| Compound | System | Functional | Remark | Result |
|---|---|---|---|---|
| CH3-terminated amorphous SiO2 (4.1 Si-CH3 nm⁻²) | C atom (in a molecule with no bond to the surface; bonded to 3 F and C; one of 2 alike) of intact adsorbed hexafluoroacetylacetone (enol), areal coverage of 0.69 per square nanometer | HSE06 ΔSCF on r2SCAN+rVV10 geometries | not checked against measurements; one small patch, and a learned potential made the glass; at best metastable, as a reacted form is lower | core-level C 1s binding-energy shift (relative to C bonded to 3 F and C in gaseous Hhfac, 1.32, 1.34, 1.35 and 1.54 Å from its heavy neighbours) -1.17 eV |
| hydroxylated monoclinic HfO2(-111) surface (2.3 terminal OH/nm², 2.3 bridging OH/nm²) | C atom (bonded to 2 H, C and Zn) of intact adsorbed ZnEt2, areal coverage of 0.76 per square nanometer | HSE06 ΔSCF on r2SCAN+rVV10 geometries | not checked against measurements | core-level C 1s binding-energy shift (relative to C bonded to 2 H, C and Zn in gaseous ZnEt2) -1.09 eV |
| bare Si(100), with buckled dimers (p(2×2)) | C atom (in CH3; bonded to 3 H, and to Si of the surface) of reacted SiMe3(OMe) (split into C3H9OSi (on Si) and CH3 (on Si)), coverage 0.85 per nm² | HSE06 ΔSCF on r2SCAN+rVV10 geometries | not checked against measurements; other products may be lower | core-level C 1s binding-energy shift (relative to C bonded to 3 H and O in gaseous SiMe3(OMe)) -3.30 eV |
| adsorbate-free Ru (0001) facet | C atom (in C10H24N3W; bonded to 3 H and C; one of 6 alike) of reacted W(NtBu)2(NMe2)2 (split into C10H24N3W (on Ru) and C2H6N (on Ru)), areal coverage of 0.63 per square nanometer | r2SCAN ΔSCF on r2SCAN+rVV10 geometries | not checked against measurements; other products may be lower; a charge-transfer final state, so the main line may lie higher | core-level C 1s binding-energy shift (relative to C bonded to 3 H and C in gaseous W(NtBu)2(NMe2)2, after adding the adsorbate-free surface's work function) 0.26 eV; final-state (screening) part of the C 1s shift (relative to C bonded to 3 H and C in gaseous W(NtBu)2(NMe2)2, after adding the adsorbate-free surface's work function) -1.54 eV |